Calculated properties

According to DD-RSH-CAM, WSe2 (P-6m2) (+3% biaxial strain in the (0001) plane) has a computed electronic band gap of 1.35 eV. Experimentally, unstrained WSe2 (phase not stated) has a band gap of 1.2 eV (layer-type structure).